Calculations on Sn₃Al₄La₂Si (Amm2, No. 38) with DFT (PBEsol) yield a mean interatomic distance between tin and its 5 nearest neighbouring atoms of 2.797 Å.